Calculated properties

We ran DFT (PBE) on Cs2LiGdBr6 [Fm-3m] and found that its magnetic moment per atom is 0.70 μB per atom.
We ran DFT (PBE) on Nd5Tl4 [P63/mcm] (remark: 4f moments left out) and found that its magnetic moment per atom is 0.00 μB per atom.
We ran DFT (PBE) on TiVTe [F-43m] and found that its magnetic moment per atom is 1.00 μB per atom.
When Mg2Cd3S5 [R3m] is calculated with r2SCAN+rVV10, the magnetic moment per atom is 0.00 μB per atom.